First-principles data

Calculations on a sheet of GaSe (uniaxially strained by +1.6% along a shortest lattice vector) with PET-MAD-S 1.6+D3(BJ) (machine-learned potential) (remark: without LO-TO splitting) yield a highest phonon wavenumber at q = 0 (without LO–TO splitting) of 300 cm-1.